Compound  Theory  Valence offset (film less substrate) [eV]  Conduction offset (film less substrate) [eV]
AlSb(110) (F-43m)/YAlO3(001) (Pnma) heterostructure  r2SCAN+rVV10 with HSE06 band edges  3.64  -2.16
R-3 ZnPdF6(12-32) on C2/m In2Ge2O7(010)  r2SCAN+rVV10 with HSE06 band edges  -1.89  -1.87
CdSe(110) (F-43m)/SrBi2O4(100) (C2/m) heterostructure  r2SCAN+rVV10 with HSE06 band edges  0.991  -1.15
BAs(100) (F-43m)/LuN(100) (Fm-3m) heterostructure  r2SCAN+rVV10 with HSE06 band edges  0.890  1.58
GaAs(110) (F-43m)/LaP(100) (Fm-3m) heterostructure  r2SCAN+rVV10 with HSE06 band edges  -0.355  0.876
Cu2CdSnS4(103) (I-42m)/Ca3V2O8(201) (C2/m) heterostructure  r2SCAN+rVV10 with HSE06 band edges  3.03  -0.905
AlTaO4(010) (Pbcn)/SnO2(100) (P4_2/mnm) heterostructure, fit 2  r2SCAN+rVV10 with HSE06 band edges  0.612  2.74
InN(10-10) (P6_3mc)/K2PtS2(011) (Immm) heterostructure  r2SCAN+rVV10 with HSE06 band edges  0.185  -1.54
Ge(100) (Fd-3m)/MoS2(0001) (R3m) heterostructure  r2SCAN+rVV10 with HSE06 band edges  0.974  0.234
P6/mmm Li3N(10-10) on R-3c Cr2O3(10-11)  r2SCAN+rVV10 with HSE06 band edges  1.02  -1.52
Fm-3m KF(100) on P21/c Ca3WO6(010)  r2SCAN+rVV10 with HSE06 band edges  -2.50  1.28
AgIn5Se8(001) (P-42m)/InGaAs2(001) (P-4m2) [zincblende (100)] heterostructure  r2SCAN+rVV10 with HSE06 band edges  -1.56  -0.939